First-principles data

crystal & symmetry & system & observed & functional & remark & result \\
\hline
trigonal Al2YSi2 & #164 & - & - & DFT (r2SCAN) & doubtful: it includes the strain energy of another functional's geometry & E_f -0.4 eV atom⁻¹ \\
orthorhombic ZrNb3O8 & #65 & - & - & DFT (PBE) & doubtful & electronic density of states near the Fermi level (within about 0.4 eV) 0.837 states/eV per atom \\
hexagonal Na2Te & #194 & - & - & DFT (PBE) & - & computed min. direct gap 0.981 eV \\
orthorhombic Cu2S & #63 & - & Cu2S (α, orthorhombic): Debye temperature = 300 K & WC & doubtful: it relaxed to a cell whose proportions differ from the given one's by over 8% & elastic Debye temperature θD 270.1 K \\
rhombohedral HfW4CN4 & #160 & cell parameters taken from Ti4HfCN4 & - & DFT (r2SCAN) & - & electronic density of states near the Fermi level (within about 0.2 eV) 0.500 states/eV per atom \\
monoclinic ordered WS1.5Se0.5 & #8 & -1% strain applied along the [010] axis & - & HSE06@PBE & - & computed min. direct gap 1.982 eV \\
orthorhombic ordered CsCl0.25Br0.75 & #65 & -1% isotropic strain within the (001) plane & - & DFT (PBE) & - & mean atomic volume 40 Å³ per atom \\
tetragonal ordered In0.5Sc0.5N & #122 & - & - & PET-MAD-S 1.6 (machine-learned potential) & - & Hill-averaged shear modulus GH 48.70 GPa; E_Hill 130.4 GPa; total-energy difference E − E_P3m1 39.85 meV per atom; Poisson's ratio (Voigt–Reuss–Hill average) 0.339; longitudinal wave speed cL in a polycrystal 6.223 km s⁻¹; speed of sound (shear waves, polycrystal) 3.072 km s⁻¹ \\
wurtzite BeTe & - & +1.5% isotropic strain within the (0001) plane & - & GFN1-xTB (tight binding) & - & mean atomic volume 22 Å³ per atom \\
In2Zn2O5 & - & sheet & - & RPBE & - & ionisation energy 8.0 eV \\
rhombohedral Ge3Ga2Te6 & #160 & - & - & MS2 & doubtful: it includes the strain energy of another functional's geometry & E_f -0.1 eV atom⁻¹ \\
In4AlBAs6 & P3m1 & - & - & r2SCAN0 & - & computed E_gap 0.5 eV \\
trigonal ordered Sc0.25Ga0.25Al0.5N & #156 & -1.5% isotropic strain within the (0001) plane & - & PW91 & - & average electron effective mass 1.05 m_0 \\
orthorhombic GaIn3CoLa & #63 & - & - & DFT (PBE) & - & mean atomic volume 22 Å³ per atom \\
rhombohedral ordered Hg3P0.5As1.5 & #166 & - & - & DFT (r2SCAN) & - & E_f 0.4 eV atom⁻¹ \\
tetragonal NbTiSr2O6 & #123 & - & - & PET-OMat-S (machine-learned potential) & - & mean atomic volume 13 Å³ per atom \\